DFT results

[r²SCAN] monoclinic LiSm2OsO6 (No. 14), 189Os Mössbauer spectrum: quadrupole coupling (Os) = 2.60 mm/s, field gradient Vzz (Os) = 3.65 ×10²¹ V/m²
[r²SCAN] trigonal CsFeOsO6 (No. 149), 189Os Mössbauer spectrum: quadrupole coupling (Os) = -10.67 mm/s, field gradient Vzz (Os) = -15.0 ×10²¹ V/m², field gradient's asymmetry (Os) = 0.01